First-principles data

r²SCAN-D4//ωB97X-D3(BJ) gives the gas-phase dissociation SiCl2(NMe3) → SiCl(NMe3) + Cl (remark: not checked against measurements) a bond dissociation energy at 0 K of 4.37 eV.
ωB97M-V//ωB97X-D3(BJ) gives the gas-phase dissociation GeMe3(OiPr) → GeMe3 + OiPr (remark: not checked against measurements) a bond dissociation energy at 0 K of 4.05 eV.
r²SCAN-D4//ωB97X-D3(BJ) predicts that the gas-phase dissociation NiF(dmap) → NiF + dmap (dmap: 1-dimethylamino-2-propoxo) (remark: not checked against measurements; an electronic state is unsure) has a bond dissociation energy at 0 K of 4.68 eV.
B2GP-PLYP-D3(BJ)//ωB97X-D3(BJ) predicts that the gas-phase dissociation TaF4(OSiMe3) → TaF3(OSiMe3) + F (remark: not checked against measurements) has a bond dissociation energy at 0 K of 6.17 eV.
CCSD(T)//ωB97X-D3(BJ) gives the gas-phase dissociation AlH(nBu) → Al(nBu) + H (remark: not checked against measurements) a bond dissociation energy at 0 K of 1.99 eV.
ωB97M-V//ωB97X-D3(BJ) predicts that the gas-phase dissociation GaH3(NMe3) → GaH3 + NMe3 (remark: not checked against measurements) has a bond dissociation energy at 0 K of 1.06 eV.
B2GP-PLYP-D3(BJ)//ωB97X-D3(BJ) predicts that the gas-phase dissociation Co(CO)(NO)(SMe2) → Co(CO)(NO) + Me2S (remark: not checked against measurements) has a bond dissociation energy at 0 K of 1.36 eV.
ωB97M-V//ωB97X-D3(BJ) gives the gas-phase dissociation SiMe2(OSiMe3)2 → (CH3)3SiOSi(CH3)2OSi(CH2)(CH3)2 + H (parent molecule: octamethyltrisiloxane) (remark: not checked against measurements) a bond dissociation energy at 0 K of 4.31 eV.
ωB97M-V//ωB97X-D3(BJ) predicts that the vapor-phase elimination of atomic Cl from TaClBr2 to give TaBr2 (remark: not checked against measurements; a ground state's spin is unsure) has a bond dissociation energy at 0 K of 4.81 eV.
r²SCAN-D4//ωB97X-D3(BJ) predicts that the gas-phase dissociation BMe(OH2) → B(OH2) + CH3 (remark: not checked against measurements) has a bond dissociation energy at 0 K of 3.56 eV.
ωB97M-V//ωB97X-D3(BJ) gives the vapor-phase elimination of atomic Br from NHBr2 to give NHBr (remark: not checked against measurements) a bond dissociation energy at 0 K of 1.58 eV.
ωB97M-V//ωB97X-D3(BJ) predicts that the dissociation of gaseous SeO into Se and O atoms (remark: not checked against measurements) has a bond dissociation energy at 0 K of 4.28 eV.
B2GP-PLYP-D3(BJ)//ωB97X-D3(BJ) gives the gas-phase dissociation TiCl4(NCMe) → TiCl3(NCMe) + Cl (NCMe: acetonitrile) (remark: not checked against measurements) a bond dissociation energy at 0 K of 3.32 eV.
CCSD(T)//ωB97X-D3(BJ) gives the gas-phase dissociation TeOF2 → TeOF + F (remark: not checked against measurements) a bond dissociation energy at 0 K of 4.21 eV.
CCSD(T)//ωB97X-D3(BJ) predicts that gas-phase GeF(OH) fragmentation yielding GeF and OH (remark: not checked against measurements) has a bond dissociation energy at 0 K of 4.66 eV.
B2GP-PLYP-D3(BJ)//ωB97X-D3(BJ) predicts that the gas-phase dissociation FeCpMe(CO) → FeCpMe + CO (remark: not checked against measurements; a structure keeps a stray imaginary mode) has a bond dissociation energy at 0 K of 0.90 eV.